Calculated properties

1. rhombohedral Li₈InO₆ (R3̄): r²SCAN saturation magnetization 0.087 T, electron spin polarisation at εF -100 %
2. tetragonal AgCuHgSiSe₄ (I4̄): r²SCAN splitting of the top two valence bands 0.00 eV
3. orthorhombic ScZnAl₂ (Ama2): r²SCAN volume-normalized absorption cross section of a small nanosphere in water (400–700 nm) 13 μm²/μm³, volume-normalized absorption cross section of a small nanosphere in water (700–1350 nm) 4.5 μm²/μm³
4. tetragonal CaZn₂Ge₂ (I4/mmm): r²SCAN mean imaginary part of the interband dielectric function from 800 to 2500 nm 11
5. tetragonal Sr₈P₅Te (I4̄): r²SCAN+rVV10 (remark: metallic, and in good metals electrons carry most of the heat) ratio of bulk to shear moduli (K/G) 1.72, longitudinal speed of sound 4.36 km s⁻¹, transverse acoustic velocity 2.49 km s⁻¹, average speed of sound 2.77 km s⁻¹, Debye temperature θD 268 K, theoretical minimum κL 0.55 W/(m K)
6. Fe3Al (R-3m): r²SCAN L* 81, CIELAB a* 0.00, b* coordinate in CIELAB colour space 8, C* 8
7. orthorhombic La₂Zn₂Ge₃ (Cmcm): r²SCAN Drude plasma energy ħΩ_p 2.85 eV, RMS Fermi velocity 3.82 ×10⁵ m/s, ρ0λ product 27.8 ×10⁻¹⁶ Ω m², minimum plasma frequency 2.63 eV, largest principal plasma frequency 3.00 eV, resistivity scaling figure of merit ρλ for the best axis 26.7 ×10⁻¹⁶ Ω m²
8. monoclinic SrSnBr₄ (P2/m): r²SCAN+rVV10 number of electrons in occupied 5s states per Sn atom 2.0, mean energy of the filled tin 5s states measured from the valence band edge -4.91 eV, number of electrons in occupied 5p states per Sn atom 1.4, number of electrons in occupied 4p states per Br atom 5.5, mean energy of the filled bromine 4p states measured from the valence band edge -2.22 eV
9. RaSrMnWO6 (F-43m): r²SCAN+U ΔE_hull 29 meV per atom, calculated density 7.80 g/cm^3
10. hexagonal ZrRh₆Ge₃P (P6̄m2): r²SCAN stiffness coefficient c11 335 GPa, stiffness coefficient c12 156 GPa, stiffness coefficient c13 169 GPa, stiffness coefficient c33 302 GPa, stiffness coefficient c44 89.9 GPa
11. trigonal Pt₃Ag₂Au (P3̄m1): r²SCAN absorptive part of the interband relative permittivity at 0.5 eV 39, absorptive part of the interband relative permittivity at 0.75 eV 39, absorptive part of the interband relative permittivity at 1 eV 32, absorptive part of the interband relative permittivity at 1.25 eV 24, absorptive part of the interband relative permittivity at 1.5 eV 19, absorptive part of the interband relative permittivity at 2 eV 15
12. monoclinic Sr₆Cu₂N (P2₁/c): r²SCAN enthalpy of formation -0.19 eV atom⁻¹
13. orthorhombic lanthanum ditelluride (Immm): r²SCAN+rVV10 shifted to the HSE06 gap static index of refraction (electronic only) 3.11, ion-clamped dielectric constant 9.66, index of refraction at 589 nm 3.27, optical anisotropy Δn in the long-wavelength limit 0.507, refractive-index anisotropy at 589 nm 0.467, optical absorption edge at 1 μm⁻¹ (direct transitions only) 0.99 eV
14. orthorhombic Ba₃Ca₃Mo₂N₈ (P2₁2₁2₁): r²SCAN CBM effective mass 1.50 m_e
15. monoclinic C₁₃H₁₁ClO₃ (P2₁): r²SCAN+rVV10 ΔE_hull 268 meV per atom, E_coh per atom 5.03 eV atom⁻¹, calculated density 1.55 g/cm^3
16. triclinic C₆H₁₀N₃O₆PZn (P1̄): r²SCAN+rVV10 hole effective mass at 2° from [101̄] 9.3 m_e, valence-band hole effective mass at an angle of 22° to a 41 m_e